First-principles data

- Sr2Fe3O8 (#2): Boltzmann equation in the hybrid HSE06 ratio of coherences' conductivity κC to total lattice thermal conductivity at room temperature (Boltzmann equation, HSE06) 13.08 %, mean relative phonon linewidth at room temperature (BTE, HSE06) 3.53 %
- pyrochlore Bi2Sn2O7: r2SCANh electronic part of the relative permittivity (εel) 5.13, min. optical phonon freq. (Γ point) -82 1/cm, highest zone-centre phonon wavenumber with the longitudinal-optical (LO) correction 730 1/cm
- Mg3CdSe4 (P-43m): r2SCAN meta-GGA phononic thermal conductivity κph parallel to the crystallographic a axis at room temperature from the BTE at the r2SCAN level 9.35 W/(m·K), BTE-calculated b-direction phonon thermal conductivity κph at room temperature in r2SCAN 9.35 W/(m·K), lattice thermal conductivity along the c axis at room temperature (BTE, r2SCAN) 9.35 W/(m·K), r2SCAN BTE mean free path Λ50 at 50% thermal conductivity accumulation at room temperature 105.2 nm, isotopically pure average lattice thermal conductivity at room temperature (r2SCAN, BTE) 9.79 W/(m·K), 4-phonon to total scattering rate ratio τ_4ph⁻¹/τ_tot⁻¹ for heat-carrying modes at room temperature (r2SCAN) 15.6 %
- Ag2CdGeS4 (Pna21): AMSET without the carriers' screening of phonons (r2SCAN's bands fitted to HSE06's, with spin-orbit coupling) fraction of hole scattering due to polar phonons in the pure crystal at 600 K 91 %, best-to-worst-axis S²σ ratio at 600 K from AMSET, at the hole concentration that maximises the best-axis S²σ 1.4, doping-optimised p-type AMSET power factor along the most favourable axis at 600 K 4.8 μW/(cm K²), hole conductivity σp from AMSET (10¹⁹ holes/cm³, 600 K) 4 S/cm, hole drift mobility μ computed using AMSET at a carrier density of 10¹⁹ cm⁻³ and 600 K 3 cm²/Vs
- Ca3Ga3TaSi2O14 (P321): G0W0 from r2SCAN (with r2SCAN's spin-orbit coupling added) calculated spin-orbit-corrected G0W0 minimum direct gap 6.86 eV, calculated G₀W₀+SOC gap difference Eg(direct) − Eg(fundamental) 0.05 eV
- GdIn3 (Pm-3m): r2SCAN meta-GGA largest atomic magnetic moment 7.22 Bohr magnetons, saturation magnetic polarisation Js 0.00 T
- Sc2Sn2O7 (#59): r2SCAN meta-GGA mass density 5.78 g/cm³, energy relative to competing phases 141 meV/atom, atomisation energy per atom 5.76 eV per atom
- Y3CrO6 (#148), (0001) surface: r2SCAN meta-GGA surface energy σ 1.46 J m⁻²
- ordered Ta0.5Nb0.5O2 (#88): HSE06 hybrid DFT calculated minimum direct band gap 1.63 eV, calculated band-gap energy (incl. SOC) 1.45 eV, mass density 8.03 g/cm³, energy relative to competing phases 55 meV/atom
- SrMg5In2 (#71): r2SCAN meta-GGA net spin moment 0.00 μ_B/atom
- Ba2Mo3O10 (#12): r2SCAN+rVV10 formation energy from the elements -2.60 eV per atom
- K3PS4 (#62): r2SCAN meta-GGA calculated bandgap 3.36 eV
- Hf2GaSb3 (P-4m2): r2SCAN meta-GGA r.m.s. velocity on the Fermi surface 6.57 10⁵ m/s, plasma frequency along the a axis 4.78 eV, plasma energy along the b direction 4.78 eV, c-axis plasma energy ħω_p 2.15 eV
- LuScN2 (#166): r2SCAN meta-GGA net spin moment 0.00 μ_B/atom
- Pa2Os (I4/mcm): r2SCAN+rVV10 atomic volume 21.7 Å3/atom
- ordered ZnSe0.8S0.2 (#156), (10-10) surface: r2SCAN+rVV10 surface energy σ 0.52 J m⁻²